Computed values

PBEsol run on LaIrH6 (R-3m), +2.4% biaxial strain in the (11-20) plane finished: lowest zone-centre optic mode frequency (negative when imaginary) = 62.55 cm-1, orientationally averaged electronic relative permittivity εr,∞ = 7.180, zero-frequency electronic refractive index (directional average) = 2.680
MACE-MPA-0+D3(BJ) (machine-learned potential) run on CsPbGaCl6 (P312) finished: volume per atom = 35.0 Å^3/atom
r2SCAN run on zinc-blende BeSe (F-43m), +1.12% shear strain between [001] and [110] finished: calculated minimum direct band gap = 4.958 eV; vs lab value: unstrained BeSe (zincblende, F-43m): smallest direct gap 5.5 eV (direct gap at zone centre)
r2SCAN run on Na3In2GaO6 (P-31m), -1% uniaxial strain along [0001] finished: unit cell dimension a = 5.410 Å, lattice constant c = 5.600 Å, density = 5.433 g/cm3, average nearest-neighbor distance ⟨dNN⟩ = 2.171 Å, shortest In–X distance (X in the first shell) = 2.186 Å, longest In–X distance (X = first-shell neighbor) = 2.186 Å
r2SCAN+rVV10 run on Sn2VS3Se3 (P3m1), at 1 GPa finished: unit cell dimension a = 3.634 Å, lattice constant c = 17.53 Å, density = 5.148 g/cm3, average nearest-neighbor distance ⟨dNN⟩ = 2.551 Å, V-site bond length averaged over the 6 nearest neighbours = 2.494 Å
r2SCAN+SOC run on KTaAs2 (I-42d), biaxial ε∥ = +0.8%, (001) plane finished: calculated minimum direct band gap = 0.903 eV
PBEsol run on Mg3Cu3In (R-3m) finished: lowest zone-centre optic mode frequency (negative when imaginary) = 27.93 cm-1, ab-plane electron-phonon resistivity at 300 K = 7.004 μΩ·cm, phonon resistivity ρph parallel to c at T = 300 K = 10.87 μΩ·cm, dimensionless electron–phonon coupling λel-ph = 0.375, mean free path le of conduction electrons at 300 K = 12.57 nm
r2SCAN run on Ba2RuGaO6 (Fm-3m) (remark: not the ground state; doubtful) finished: reciprocal of the direction-averaged inverse hole effective mass = 2.246 m_e
PBEsol run on ordered Ti2In0.5Ga0.5 (C2/m) finished: enthalpy of formation = -0.28 eV atom⁻¹
HSE06 run on Cu3Ni (P63/mmc) (remark: doubtful: it includes the strain energy of another functional's geometry) finished: enthalpy of formation = 0.08 eV atom⁻¹
HSE06 run on Cd2MnS3 (P63mc), +3% biaxial strain in the (11-20) plane, other dimensions held (remark: not the ground state) finished: calculated energy gap = 1.78 eV
PET-MAD-S 1.6 (machine-learned potential) run on NaLaTe2 (R3m) finished: incompressibility = 29 GPa
PBEsol run on Hf2InC (R-3m) finished: ρλ figure of merit for basal-plane transport = 14.69 10⁻¹⁶ Ω m², product of resistivity and electron mean free path along the c direction = 65.76 10⁻¹⁶ Ω m²
PBEsol run on Sr4CoAu (P4/mmm) finished: c33 = 66.89 GPa, c44 = 1.69 GPa, maximum site-projected spin moment = 0.085 μ_B, ν_VRH = 0.362, spin polarisation near the Fermi level = -63.11 %
PET-OMAD-S (machine-learned potential) run on Mg2CuAlSe4 (I-42m) finished: lowest zone-centre optic mode frequency (negative when imaginary) = 64.83 cm-1, lattice thermal conductivity at 300 K, averaged over x, y and z = 5.347 W m⁻¹ K⁻¹, phonon thermal conductivity perpendicular to the c-axis at 300 K = 5.655 W m⁻¹ K⁻¹, phonon thermal conductivity along the c-axis at 300 K = 4.731 W m⁻¹ K⁻¹, κl,avg (300 K, no isotope scattering) = 5.462 W m⁻¹ K⁻¹
LDA run on CdGa2PbAs4 (I-42m) finished: c44 = 41.68 GPa, ν_VRH = 0.283, polycrystalline longitudinal elastic wave velocity vl = 4.090 km/s, transverse sound velocity vt of the polycrystalline aggregate = 2.250 km/s, ΘD (elastic) = 255.0 K